First-principles data

crystal, system, theory, remark, reaction energy per additional molecule as coverage goes from 3.74 to 4.20 nm⁻² (negative if favourable) [eV]
unpassivated (110) face of rutile-structured GeO2, "ordered monolayer of the carboxylic acid C9H18O2 (R-COOH → RCOO* + H*, R = octyl, H* on a surface anion)", r2SCAN+rVV10 on rev-vdW-DF2 geometries, "not checked against measurements; sensitive to the slab's thickness; a small difference, which magnifies errors; at one density or more, protons moved, so the layer isn't quite the equation's product", -1.1